Task: estimate the r2SCAN result for the (11-20) surface of hexagonal Cu3Sn (#194) (11.0 Å thin film).
Answer: density of states within about 0.2 eV of the Fermi energy 0.364 states/eV per atom

Task: estimate the GFN1-xTB (tight binding) result for neutral antisite Nb on the Mo sublattice (next to 3 S and 3 Se) in monoclinic Nb2Mo3S7Se3 (#8) (45 atoms per supercell) (remark: doubtful: it relaxed to a cell whose proportions differ from the given one's by over 8%).
Answer: density of states within about 0.4 eV of the Fermi energy 0.700 states/eV per atom

Task: estimate the PBEsol+DMFT result for trigonal Nb2SiSTe (#156).
Answer: maximum PM-phase persistent d-shell moment 0.095 Bohr magnetons, largest instantaneous d-electron local moment 1.725 Bohr magnetons and m*/m_band 1.084

Q: What does MACE-MPA-0 (machine-learned potential) give for monoclinic MoCoNiSi3 (#6)?
A: The ΔEf is -0.25 eV per atom.

Q: What does r2SCAN give for neutral antisite Ni on the Si sublattice in hexagonal SrNi3Si2 (#194) (36 atoms per supercell)?
A: The density of states within about 0.4 eV of the Fermi energy is 0.497 states/eV per atom.

Q: What does HSE06+D3(BJ) give for a nanosheet of trigonal HfZrTaS6 (#149) (2 layers thick)?
A: The density of states within about 0.2 eV of the Fermi energy is 0.345 states/eV per atom.

Task: estimate the PBEsol result for monoclinic Cu3AgCd2Ge2S4Se4 (#5) (remark: doubtful: the gap is so narrow that the bands may be crossed or inverted).
Answer: calculated bandgap energy 0.10 eV

Q: What does HSE03 give for the (110) surface of tetragonal Hf5Te4 (#87) (7.5 Å thin film)?
A: The work function Φ is 3.49 eV.

Task: estimate the PBEsol+SOC result for the (10-10) surface of hexagonal MnAl5 (#182) (4.1 Å thin film).
Answer: γ_surf 1.57 J/m2

Q: What does PBEsol give for monoclinic K2AlGaSe4 (#5)?
A: The incompressibility is 17 GPa.

Task: estimate the PBEsol result for a Ca dopant on a Mg site (site 3 of 3) in orthorhombic Mg5Y3 (#65) (1 out of 20).
Answer: density of states within about 0.4 eV of the Fermi energy 0.865 states/eV per atom

Task: estimate the HSE06+BSE result for H2HgNCl (Pmma).
Answer: lowest direct exciton binding energy 0.541 eV and BSE refractive index at 589 nm 2.050

Q: What does HSE06 give for neutral H at an interstitial site in orthorhombic CaMnOS (#36) (32 atoms per supercell) (remark: not the ground state)?
A: The calculated max. energy gap near EF is 1.803 eV, the calculated E_LUMO − E_HOMO is 1.803 eV, the net magnetic moment of the simulation cell (spin only) is 39 Bohr magnetons and the largest atomic spin magnetic moment is 4.163 Bohr magnetons.

Q: What does HSE06 give for a La dopant on a Sr site in melilite-type Sr2CuSi2O7 (1 out of 8)?
A: The calculated E_LUMO − E_HOMO is 0.097 eV, the net magnetic moment of the simulation cell (spin only) is 3 Bohr magnetons and the largest atomic spin magnetic moment is 0.779 Bohr magnetons.

Task: estimate the HSE06 result for the (110) surface of cubic ZnO2 (8.6 Å thin film).
Answer: calculated lowest direct bandgap 3.287 eV

Task: estimate the r2SCAN result for trigonal MgGa2SnO6 (#164).
Answer: cell parameter a 3.145 angstrom and c-axis length 13.80 angstrom